According to HSE06+D3(BJ), Zr3Se2SH3Cl3 [Cm, #8] has a formation energy from the elements of -1.5 eV/atom.
At the AM05 level, CrMo3Ru2 [R-3m, #166] (remark: doubtful) shows an electronic density of states near the Fermi level (within about 0.2 eV) of 0.705 states/eV per atom.
At the optB88-vdW level, FeSi-type PtAl (under +2.25% shear between [110] and [001]) shows an electronic density of states near the Fermi level (within about 0.2 eV) of 0.221 states/eV per atom, a ΔE vs. the undeformed cell of 1.663 meV atom⁻¹ and a shearing stress (τ) of 1.576 GPa.
According to SevenNet-0 (machine-learned potential), SrAgGe3 [I4mm, #107] has a frequency of the lowest Γ-point optical mode (negative values denote imaginary frequencies) of 33.85 cm^-1.
According to optB88-vdW, Au2InSi3 [P-4m2] has a formation energy from the elements of 0.2 eV/atom.
According to MACE-MPA-0 (machine-learned potential), Fe3Al2Pb [P-6m2, #187] has a frequency of the lowest Γ-point optical mode (negative values denote imaginary frequencies) of 101.0 cm^-1.
At the GGA-PBEsol level, AgAl7 [Fm-3m] shows an incompressibility of 87 GPa.
At the GGA-PBEsol level, YRu2P2 [I4/mmm, #139] shows a crystal density of 7.689 g/cc, an average nearest-neighbor distance of 2.478 angstrom, a unit-cell edge length a of 4.007 angstrom, a unit-cell edge length c of 9.494 angstrom and an average of the 16 shortest interatomic distances from the Y site of 3.089 angstrom.
According to r²SCAN, InGa3P2Sb2 [C2, #5] has a theoretical band gap of 0.9 eV.
At the r²SCAN level, MgZn2WAs4 [I-42m, #121] shows a formation energy from the elements of -0.1 eV/atom.
According to r²SCAN, NbW [Cmmm] (at 5 GPa) has a theoretical band gap of 0.0 eV.
At the MACE-MPA-0 (machine-learned potential) level, CaNiSi2 [R-3m, #166] shows a cell volume per atom of 17 Å³/atom.